| Crystal | System | Theory | Remark | Quadrupole interaction constant C_Q of the ⁷¹Ga nucleus [MHz] |
|---|---|---|---|---|
| amorphous InGaZnO4 with a low mass density of 5.24 g cm⁻³ | Ga atom (bonded to 4 O; 3.60 Å from the defect) at an O vacancy (charge +2; the missing O was bonded to 1 In, 1 Ga and 1 Zn; nearest metals In at 2.2 Å, Zn at 2.2 Å, Ga at 2.8 Å, Zn at 3.1 Å and In at 3.5 Å) | HSE06 on r2SCAN geometries | such values missed their lab check; a learned potential made the glass; includes a lasting rearrangement of the glass | 11.7 |